Calculated properties

compound	symmetry	system	theory	remark	result
Ca3NiIn3Ge2	P-62m	(10-10) surface, 18.9 Å film	DFT-LDA	-	calculated VBM–CBM gap 0.00 eV
Hf5In2	-	(100) film, about 13 Å thick ({211} on the underlying cubic axes), with Nb for the outermost Hf	HSE06 hybrid DFT	-	workfunction 3.83 eV
In4Ga4Te7I	Imma	far pair	MS0	doubtful: it includes the strain energy of another functional's geometry	binding energy E_b of the defect pair (negative for attraction) 0.415 eV
LaAu2GaSi	P4/nmm	-	PET-MAD-S 1.6 (machine-learned potential)	-	VRH shear modulus G 43.30 GPa; Hill-averaged Young's modulus 113.8 GPa; single-crystal elastic constant C11 154.5 GPa; single-crystal elastic constant C12 59.46 GPa; single-crystal elastic constant C13 87.49 GPa; single-crystal elastic constant C33 145.7 GPa
211 MAX phase AlV2C	-	magnesium atom occupying a vanadium lattice site (Mg_V), on 1 of 16 sublattice sites	DFT (PBEsol)	-	ΔE_sub 2.17 eV
Ti3Zr3GeSi2	P31m	neutral titanium vacancy (V_Ti), simulation box of 27 atoms	PBEsol+DMFT	-	highest long-lived on-site d-electron moment in the paramagnetic (PM) phase 0.221 Bohr magnetons; largest unscreened (instantaneous) d-shell local moment 1.637 Bohr magnetons
Sb6S4Te5	-	neutral tellurium on the sulfur site (Te_S) (site 1 of 4) in a sheet, simulation box of 30 atoms	DFT (PBEsol)	-	thickness between the outermost atoms 7.333 angstrom; average outward displacement of the defect's nearest neighbors 0.056 angstrom; displacement d_max of the most displaced host atom 0.095 angstrom
W4C3Si	P63/mmc	-	DFT (PBEsol)	-	ΔH_f 0.12 eV atom⁻¹
β1-AlCu3	Fm-3m	-	HSE12	-	density of electronic states g(E) within roughly 0.4 eV on either side of the Fermi level 0.207 states/eV per atom
MoTa(0 1 0) slab	C2/m	4.5 Å thick	DFT (PBEsol)	-	surface energy 2.99 J m⁻²
AuMn2CrN	P2	silver atom occupying a gold lattice site (Ag_Au), on 1 of 6 sublattice sites	HISS	-	total spin moment per cell 0.327 Bohr magnetons; max. atomic spin moment m_s 3.753 Bohr magnetons
enargite-type Cu3SbS4	-	indium atom occupying an antimony lattice site (In_Sb), on 1 of 4 sublattice sites	DFT (PBEsol)	-	ΔE_sub -1.15 eV